{"formula": "W4Ag", "sg": "I4/mmm", "xc": "LDA", "electronic DOS in a window of about ±0.2 eV centered on the Fermi energy [states/eV per atom]": 0.885}
{"formula": "Mg2CdZnO4", "sg": "#38", "xc": "r²SCAN", "volume [Å³/atom]": 13.4}
{"formula": "BiSb3S3Te3", "sg": "#8", "xc": "r2SCAN+D3(BJ)", "E_f [eV atom⁻¹]": -0.27}
{"formula": "Si3C", "sg": "#115", "case": "P dopant on a C site (PC), 1 out of 8", "xc": "r²SCAN", "a [Å]": 3.492, "lattice parameter c [Å]": 4.983, "mean dopant-site bond length (CN = 4) [Å]": 2.343, "volumetric strain based on volume per atom [%]": 3.472}
{"formula": "PtPdSi2", "sg": "#11", "case": "neutral Pt on the Pd site (PtPd), 32-site supercell, all Δμ = 0 relative to the elemental phases", "xc": "GGA-PBE", "formation energy [eV]": -0.23}
{"formula": "(110)-oriented La2AuZn surface", "sg": "#123", "case": "slab thickness = 5.4 Å", "xc": "GGA-PBE", "work function Φ [eV]": 2.80}
{"formula": "La2YAlO6", "sg": "#148", "xc": "GGA-PBE", "ε(0)": 32.9}
{"formula": "rutile titanium dioxide", "case": "Ta dopant on a Ti site (TaTi), 12.5% Ta doping, -1% biaxial strain in the (001) plane", "xc": "HSE", "calculated maximum bandgap in the neighbourhood of the Fermi energy [eV]": 3.378, "calculated HOMO-LUMO gap [eV]": 0.000, "expt.": "undoped TiO2 (rutile, P42/mnm): band gap 3.0 eV"}
{"formula": "BiSbS3", "sg": "#12", "case": "two-dimensional structure, 2L", "xc": "PBE+D3(BJ)", "CBM effective mass [m_0]": 0.15}
{"formula": "(010)-oriented Pt5NiGe3Si surface", "sg": "#38", "case": "slab thickness = 3.5 Å", "xc": "GGA-PBEsol", "mean NN distance [Å]": 2.318, "separation of the film's two opposite outermost atomic planes [Å]": 4.250, "shortest interatomic distance [Å]": 2.188}
{"formula": "orthorhombic MgSiN2", "sg": "Pna21", "case": "(100) surface, 5.3 Å film", "xc": "AM05", "IP [eV]": 4.66}
{"formula": "(0001)-oriented ilmenite-type zinc metatitanate surface", "sg": "#148", "case": "slab thickness = 18.4 Å", "xc": "r²SCAN", "specific surface energy [J/m^2]": 0.73}
{"formula": "(11-20)-oriented GaAlPSb surface", "sg": "#160", "case": "slab thickness = 6.2 Å", "xc": "PBE+D3", "remark": "doubtful: it includes the strain energy of another functional's geometry", "specific surface energy [J/m^2]": 0.74}
{"formula": "Sc4O3S3", "sg": "R32", "xc": "PBE0", "calculated maximum bandgap in the neighbourhood of the Fermi energy [eV]": 3.205, "calculated HOMO-LUMO gap [eV]": 3.205}
{"formula": "NiSi2 (nickel disilicide)", "sg": "#225", "case": "(111) facet, slab thickness = 18.7 Å", "xc": "GGA-PBE", "remark": "doubtful: it includes the strain energy of another functional's geometry", "specific surface energy [J/m^2]": 1.01}
{"formula": "In", "sg": "I4/mmm", "case": "(100) surface, 3.8 Å film", "xc": "LDA", "work function Φ [eV]": 3.95, "expt.": "In (tetragonal, I4/mmm): work function 4.12 eV"}
{"formula": "In4PAs2Sb", "sg": "#6", "xc": "MACE-MPA-0 (machine-learned potential)", "bulk elastic modulus [GPa]": 50}
{"formula": "Bi3SbTe6", "sg": "#8", "case": "two-dimensional structure, 3L", "xc": "PBE+D3(BJ)", "remark": "doubtful", "IP [eV]": 4.87}
{"formula": "Pt3Zn", "case": "(111) film, about 9 Å thick", "xc": "revPBE", "electronic DOS in a window of about ±0.2 eV centered on the Fermi energy [states/eV per atom]": 0.958}
{"formula": "PbI2 (lead iodide)", "sg": "#64", "case": "two-dimensional structure, 4L", "xc": "LDA", "CBM effective mass [m_0]": 0.24}
{"formula": "Hf2ZrTa3N6", "sg": "P-62m", "xc": "PET-OMAD-S (machine-learned potential)", "E_f [eV atom⁻¹]": -1.62}
{"formula": "NbCl4 (niobium tetrachloride)", "sg": "#12", "xc": "r2SCAN+D3(BJ)-ATM", "E_f [eV atom⁻¹]": -1.60, "expt.": "formation enthalpy -694.5 kJ/mol (298 K)"}
{"formula": "(100)-oriented TiNbO4 surface", "sg": "#65", "case": "slab thickness = 10.0 Å", "xc": "GGA-PBE", "mean NN distance [Å]": 1.932, "separation of the film's two opposite outermost atomic planes [Å]": 9.184, "shortest interatomic distance [Å]": 1.829}
{"formula": "GaNO4", "sg": "#82", "xc": "SevenNet-0 (machine-learned potential)", "E_f [eV atom⁻¹]": -0.60}